First-principles data

hexagonal AgAl [P-6m2], +2.4% strain along the [0001] axis, no transverse cell relaxation
functional: GGA-PBE
remark: without LO-TO splitting
highest-frequency Γ mode without LO–TO splitting: 227 cm-1